Computed values

a Ga dangling bond (backed by two As and one O) near the interface of Al2O3 on cation-terminated In0.5Ga0.5As(001), 0.5 Å into the In0.5Ga0.5As from interface 2, the lower cation-terminated (001) face of In0.5Ga0.5As against Al2O3, total charge 0, reaction: Ga-H → bare Ga + H on a nearby anion | r²SCAN + harmonic transition-state theory (remark: one path at one site in one model; only H's modes are counted; no tunnelling; not checked against measurements) | forward kinetic isotope effect, kH/kD, at 125 °C 2.0 | forward kinetic isotope effect, kH/kD, at 400 °C 1.6